Calculated properties

Compound & Symmetry & Method & Result \\
\hline
CaAlPaO5 & C2/c, no. 15 & r²SCAN & shortest Al–O distance 1.77 Å; shortest Pa–O distance 2.16 Å; shortest Ca–O distance 2.29 Å \\
KMgCl3·6H2O & C2/c & r²SCAN & shortest O–H distance 0.97 Å; shortest Mg–O distance 2.05 Å; shortest H–Cl distance 2.16 Å; shortest K–Cl distance 3.25 Å \\
Mg4HfNb3N8 & R-3m, no. 166 & r²SCAN & shortest Nb–N distance 2.17 Å; shortest Hf–N distance 2.19 Å; shortest Mg–N distance 2.21 Å \\
Pt3Cu2Au & Fddd & r²SCAN & nearest-neighbour spacing d(Pt–Pt) 2.67 Å; shortest Cu–Au distance 2.72 Å; shortest Pt–Cu distance 2.72 Å \\
Mg8Pt2Au & Immm, no. 71 & r²SCAN & shortest Mg–Pt distance 2.74 Å; nearest-neighbour spacing d(Mg–Mg) 2.78 Å; shortest Mg–Au distance 2.88 Å \\
CaAc3Mn4O12 & Amm2, no. 38 & r²SCAN+U & shortest Mn–O distance 1.95 Å; shortest Ca–O distance 2.49 Å; shortest Ac–O distance 2.60 Å \\
Sc2Fe3Ga & R-3m, no. 166 & r²SCAN & nearest-neighbour spacing d(Fe–Fe) 2.52 Å; shortest Fe–Ga distance 2.53 Å; shortest Sc–Fe distance 2.95 Å \\
CrPd15Sb4 & P4/mmm, no. 123 & r²SCAN & shortest Pd–Sb distance 2.74 Å; shortest Cr–Pd distance 2.78 Å; nearest-neighbour spacing d(Pd–Pd) 2.78 Å \\
PaIrSn & F-43m, no. 216 & r²SCAN & shortest Ir–Sn distance 2.86 Å; shortest Pa–Ir distance 2.86 Å \\
Eu(IO3)2 & C2/c, no. 15 & r²SCAN & shortest I–O distance 1.82 Å; shortest Eu–O distance 2.58 Å \\
C30H22Cl6N6Pd & P-1, no. 2 & r²SCAN+rVV10 & shortest C–H distance 1.08 Å; shortest C–N distance 1.33 Å; nearest-neighbour spacing d(C–C) 1.38 Å; shortest C–Cl distance 1.77 Å; shortest Pd–N distance 2.01 Å \\
MgIrGa & P-6m2 & r²SCAN & shortest Ir–Ga distance 2.46 Å; shortest Mg–Ir distance 2.89 Å \\
Sc8C3Se2 & C2/m, no. 12 & r²SCAN & shortest Sc–C distance 2.28 Å; shortest Sc–Se distance 2.65 Å \\
TcTeS & F-43m, no. 216 & r²SCAN & shortest Tc–S distance 2.31 Å; shortest Tc–Te distance 2.82 Å \\
YSc3S4 & Cmmm, no. 65 & r²SCAN & shortest Sc–S distance 2.59 Å; shortest Y–S distance 2.71 Å \\
NdPaO4 & R-3m, no. 166 & r²SCAN & shortest Pa–O distance 2.17 Å; shortest Nd–O distance 2.45 Å \\
AmCl4 & P-1 & r²SCAN+rVV10 & nearest-neighbour spacing d(Cl–Cl) 2.09 Å; shortest Am–Cl distance 2.70 Å \\
FeTi6N4 & Cmcm, no. 63 & r²SCAN & shortest Ti–N distance 2.05 Å; shortest Fe–Ti distance 2.36 Å \\
C2H4BrN3 & P21/c, no. 14 & r²SCAN+rVV10 & shortest H–N distance 1.03 Å; shortest C–H distance 1.08 Å; shortest C–N distance 1.31 Å; shortest H–Br distance 2.28 Å \\
Rb2Mn2USe6 & C2/m, no. 12 & r²SCAN+rVV10 & shortest Mn–Se distance 2.62 Å; shortest U–Se distance 2.74 Å; shortest Rb–Se distance 3.36 Å \\
alpha-ZnP2O6 & C2/c, no. 15 & r²SCAN & shortest P–O distance 1.48 Å; shortest Zn–O distance 2.01 Å \\
ordered Zr0.5Ti0.5Nb2 & P2/m, no. 10 & r²SCAN & nearest-neighbour spacing d(Nb–Nb) 2.56 Å; shortest Zr–Nb distance 2.81 Å; shortest Ti–Nb distance 2.83 Å \\
CaLaZn10 & Pmmm, no. 47 & r²SCAN & nearest-neighbour spacing d(Zn–Zn) 2.57 Å; shortest Ca–Zn distance 3.01 Å; shortest La–Zn distance 3.15 Å \\
C2H3O7PU & P21/c & r²SCAN+rVV10 & shortest H–O distance 1.01 Å; shortest H–C distance 1.09 Å; shortest C–O distance 1.23 Å; shortest P–O distance 1.51 Å; shortest U–O distance 1.77 Å \\